Computed values

According to r²SCAN, Ho₂ScHfRe₆Os₂ (P3m1) has an energy of formation of -0.37 eV/atom.
At the r²SCAN+rVV10 level, the (10-12) surface of NiAs-type BaO (P63/mmc) shows a surface energy of 0.82 J/m2.
At the vdW-DF3-opt2 level, Pb₃Ta₂SeS₃ (R3m) shows a net moment of 0.00 μB/atom.
According to the study of adsorption in HSE06 (starting from r²SCAN's structures), the (110) surface of MgGa₂SiP₄ (Pmn2₁) has an adsorption energy of H by HSE06 of 0.60 eV.
According to r²SCAN, the (32̄1̄2) surface of Nb₆Tc₇Al (R3̄) has a work function of 4.51 eV.
At the r²SCAN level, CsZr₉O₆N₆ (P6̄2m) shows a net moment of 0.00 μB/atom.
At the HSE level, Li3Cu(SO4)2·2H2O (P1) shows a calculated band gap of 4.33 eV.
According to r²SCAN+rVV10, BaLa₃Sb₂Te₂ (P4/mmm) has a volume of 36.2 Å³/atom.
According to r²SCAN+rVV10, Cs₂Cu₂TiGeO₆ (Cm) has an energy of formation of -1.93 eV/atom.
According to r²SCAN+U, Sr₇GdMn₈Se₈O₄₈ (P1) (remark: the magnetic order is undecided) has a largest atomic moment of 6.86 μB, a magnetisation of 0.18 T and a lead of parallel spins over the best other order of -1 meV per magnetic atom.
According to r²SCAN+rVV10, PtZnGe (F4̄3m) has a net moment of 0.00 μB/atom.
According to a search for surface states (r²SCAN), In₂Hf₃O₉ (C2) has a calculated part of the gap that surface states fill of 0.97 eV, a calculated reach of filled surface states into the gap of 0.62 eV and a calculated reach of empty surface states into the gap of 0.35 eV.
At the HSE level, Dy₅Cr(BO₃)₆ (P3̄) (remark: 4f levels left out) shows a calculated band gap of 5.10 eV.
At the evGW0 from r²SCAN level, Ta4Pt4In3Ga (P-43m) shows a least direct gap by evGW0 of 1.45 eV.
According to optB86b-vdW, Na₂MgSbI (P4/nmm) has an energy of formation of -0.83 eV/atom.
According to r²SCAN+U, Ce₃(PO₄)₄ (P1̄) has a shear modulus of 37 GPa and a Young's modulus of 95 GPa.
At the HSE level, BaCeO₂(O₂) (P4₂/mmc) shows a calculated least direct gap of 3.68 eV and a calculated band gap with spin-orbit coupling of 3.46 eV.
At the r²SCAN+rVV10 level, I-Cu₂WS₄ shows a volume of 21.0 Å³/atom.
At the r²SCAN level, Mn₅Fe₃As₄ (P4̄2m) shows a volume of 14.9 Å³/atom.
At the r²SCAN level, ε-Cu3Sb (Pmmn) shows a volume of 14.6 Å³/atom.
According to r²SCAN, Mg₁₅PdHf₁₆N₃₂ (I4̄m2) has a bulk modulus of 204 GPa.
At the the study of doping limits (r²SCAN, against HSE06's band edges) level, ScB₃C₃ (P6̄2m) shows a p-type doping limit above the valence-band top of 0.36 eV and a n-type doping limit below the conduction-band bottom of -0.90 eV.
At the r²SCANh level, NaSr4SnSe4 (I-4) shows a volume of 30.9 Å³/atom.
According to HSE, Ba₄TcO₆ (R3̄c) has a calculated band gap of 3.08 eV.
According to r²SCAN, the (011̄1) surface of Y₂BiO₂ (P3̄m1) has a surface energy of 0.62 J/m2.
At the band alignment in G0W0 (on r²SCAN's bands) level, the (001) surface of CsGaAl₂As₂Te₂ (I4̄m2) shows an ionisation energy by G0W0 of 2.06 eV and an electron affinity by G0W0 of -0.21 eV.
At the r²SCAN level, MnNi (P2₁/m) shows a bulk modulus of 152 GPa.
At the HSE level, half-Heusler TiIrAs shows a net moment of 0.00 μB/atom.
At the HSE level, Ag₄Hg₄V₃O₁₂(AsO₄) (Pm) shows a calculated band gap of 2.67 eV.
At the LDA level, the (001) surface of CsHf₂Te₃Se (P2₁/m) shows a work function of 1.29 eV.
According to r²SCAN, C₃Bi₂Se₂ (C2/m) (without spin polarization) has a density of 6.43 g/cm³, a cohesive energy of 4.77 eV/atom and a states at Fermi level of 0.069 per eV per atom.
According to r²SCAN, Ba3Sr4Ge13 (P21/m) has a shear modulus of 25 GPa and a Young's modulus of 63 GPa.